Simulation summary

We ran HISS on an In dangling bond (backed by two P and one O) with Si in place of the In near the interface of Al2O3 on In-terminated InP(001) (interface 1 (cation-terminated upper (001) face of InP under Al₂O₃), 0.4 Å into InP) (remark: one site in one model; one charge is only metastable; the defect moves or rebonds away from this site; a nearby site is lower; a lower state of another sort isn't counted; the same calculation in HSE06 missed its lab check) and found that its energy of the 0/-2 transition level relative to the valence-band edge of InP is 2.62 eV and its energy of the -1/-2 transition level relative to the valence-band edge of InP is 2.16 eV.